Simulation summary

According to GGA-PBEsol, a (001) slab of TiGeSi (space group C2/c, no. 15) (8.6 Å thick) has a specific surface energy of 1.94 J/m².
According to LDA, a Ge_Sb center (next to 3 Al and 1 In) in InAlSb2 (space group R3m, no. 160) (substituted fraction x = 1/14) (remark: doubtful: it includes the strain energy of another functional's geometry) has a substitutional energy of 0.74 eV.